Q: What does r2SCAN give for Ba2SnGe in Amm2?
A: The ωp is 1.73 eV, the r.m.s. Fermi speed is 4.10 ×10⁵ m/s, the ρ·λ is 76.8 ×10⁻¹⁶ Ω m², the lowest free-carrier plasma energy is 0.78 eV, the plasma frequency along the direction where it is highest is 2.33 eV and the figure of merit ρλ along the optimal transport axis is 46.4 ×10⁻¹⁶ Ω m².

Q: What does r2SCAN+U give for BiMgCoO5 in P21/c?
A: The ΔHf is -1.49 eV atom⁻¹.